Simulation summary

Calculations on triclinic LiCdInTe₂Se (P1) (ordered P1 structure with 50% unlike-atom pairs) with GGA-PBEsol yield a cell volume per atom of 30.7 Å³ per atom. With MACE-MPA-0 (machine-learned potential), we obtain for orthorhombic LaFeCuAl₅ (Imm2) (+6.75% shear, axes [001] and [010]) a strain energy E_s of 11.46 meV per atom and a shear stress of 3.079 GPa. Calculations on tetragonal NiCo₃Al₄ (P4/mmm) with GGA-PBEsol yield a C33 of 212.3 GPa, a C44 of 146.3 GPa, a Poisson's ratio (Voigt–Reuss–Hill average) of 0.293, a longitudinal sound velocity v_l (polycrystalline) of 7.010 km s⁻¹, a shear sound speed (polycrystalline) of 3.795 km s⁻¹ and a θ_D from elastic constants of 560.5 K. With GFN1-xTB (tight binding), we obtain for orthorhombic ordered AlP₀.₅As₀.₅ (Pmn2₁) (-2.4% [010] uniaxial strain) a strain energy E_s of 3.542 meV per atom and a uniaxial normal stress (compression negative) of -2.173 GPa. Calculations on orthorhombic Li₄FeP₂ (Immm) with GGA-PBEsol yield a compression modulus of 15 GPa. With GGA-PBEsol, we obtain for cubic CdRhTe (F-43m) a density of 9.039 g cm⁻³, an average nearest-neighbor distance of 2.735 Å, an a of 6.316 Å and an average distance from the Cd site to its 4 nearest neighbors of 2.735 Å. Calculations on rhombohedral SbS₂H (R3m) with RPA@r2SCAN yield a formation enthalpy of 0.44 eV atom⁻¹. Calculations on tetragonal Rb₂SbSeCl₅ (I4mm) (+3.38% shear, axes [110] and [001]) with WC yield a calculated E_g of 0.22 eV. With SOGGA11, we obtain for rhombohedral CoCrH₆ (R-3) a highest spin moment of any atom of 2.885 μ_B. With GGA-PBEsol, we obtain for RhPtAgAl (F-43m) a lowest optical phonon frequency at Γ (imaginary shown as negative) of 114.9 cm-1. Calculations on tetragonal ordered Rb₀.₅K₀.₅HI₂ (I422) (-1.5% [100] uniaxial strain) with HSE yield a calculated lowest direct band-gap energy E_dir of 4.679 eV, a strain energy E_s of 0.324 meV per atom and a uniaxial normal stress (compression negative) of -0.175 GPa. Calculations on Au6Cd (R-3) with OFR2 (remark: doubtful: it includes the strain energy of another functional's geometry) yield a formation enthalpy of -0.04 eV atom⁻¹.